formula  system  theory  remark  Arrhenius activation energy of molecular desorption (250 °C) [eV]  log10 of the rate constant of molecular desorption in s⁻¹ (150 °C)  log10 of the rate constant of molecular desorption in s⁻¹ (250 °C)  log10 of the rate constant of molecular desorption in s⁻¹ (350 °C)  log10 of the rate constant of molecular desorption in s⁻¹ (450 °C)
clean, unfunctionalized surface of amorphous HfO2  bis(cyclopentadienyl)ruthenium adsorbed, cell footprint 1.19 nm²  transition-state theory on rev-vdW-DF2//r²SCAN+rVV10  this method missed its lab check on desorption; one patch of a glass that a learned potential made  0.85  6.5  8.5  9.8  10.7